HSE06 hybrid DFT run on Ta3Hf2Ge4 [P21/c, No. 14], Sb on the Ge site (Sb_{Ge}) (next to 1 Ge, 4 Hf and 4 Ta), 1/16 substitution finished: substitutional energy = 1.5 eV
PET-MAD-S 1.6 (machine-learned potential) run on Ge6SSe3Te2 [P1, No. 1], Sb on the Te site (Sb_{Te}) (site 2 of 2), 1/8 substitution finished: substitutional energy = 0.6 eV
HSE06 hybrid DFT run on Ni3IrHf2Si4 [P-4m2, No. 115], vanadium on the Hf site, 1/8 substitution finished: substitutional energy = 1.6 eV
TM run on β-gallium monosulfide, Sb on the S site (Sb_{S}), 1/16 substitution (remark: doubtful: it includes the strain energy of another functional's geometry) finished: substitutional energy = 2.7 eV
optB86b-vdW run on double perovskite La2MgGeO6, Si on the Ge site (Si_{Ge}), 1/4 substitution (remark: doubtful: it includes the strain energy of another functional's geometry) finished: substitutional energy = -3.2 eV
r2SCAN+rVV10 run on NiCoAs [F-43m, No. 216], Pd on the Co site (Pd_{Co}), 1/8 substitution finished: substitutional energy = -0.1 eV
GGA-PBEsol run on Al3InP3Sb [R3m, No. 160], Si on the Al site (Si_{Al}) (next to 4 P), 1/12 substitution finished: substitutional energy = 1.6 eV
PET-OMat-S (machine-learned potential) run on MoIr3 [P63/mmc], Au substituting for Ir, 1 in 18 finished: substitutional energy = 1.7 eV
r2SCAN+rVV10 run on HfFePd6 [P63/mmc], Co substituting for Pd (site 2 of 2), 1 in 24 (remark: doubtful: it includes the strain energy of another functional's geometry) finished: substitutional energy = 1.0 eV
HSE06 hybrid DFT run on InAgNi4 [F-43m, No. 216], Fe on the Ni site (Fe_{Ni}), 1/16 substitution (remark: doubtful: it includes the strain energy of another functional's geometry) finished: substitutional energy = -2.8 eV
PET-OMat-S (machine-learned potential) run on W2Ta2Se7Te [Pm, No. 6], Nb on the Ta site (Nb_{Ta}) (next to 5 Se and 1 Te), 1/4 substitution (remark: doubtful: it includes the strain energy of another functional's geometry) finished: substitutional energy = -0.2 eV
r2SCAN meta-GGA run on Cu3Y3Sb4 [I-43d, No. 220], P on the Sb site (P_{Sb}), 1/16 substitution finished: substitutional energy = 0.0 eV
r2SCAN meta-GGA run on Zn5BeS3Se3 [Cm, No. 8], Te on the S site (Te_{S}) (site 2 of 3), 1/9 substitution finished: substitutional energy = 1.2 eV
GGA-PBEsol run on Y2SnN [P63/mmc], C substituting for N, 1 in 8 finished: substitutional energy = 2.6 eV
r2SCAN meta-GGA run on Mg2Cd2ZnTe5 [Cm], Sb substituting for Te (site 1 of 5), 1 in 15 finished: substitutional energy = 2.4 eV
r2SCAN+rVV10 run on Ga3InPAs3 [P1, No. 1], Pb on the Ga site (Pb_{Ga}) (next to 3 As and 1 P), 1/12 substitution (remark: doubtful) finished: substitutional energy = 1.7 eV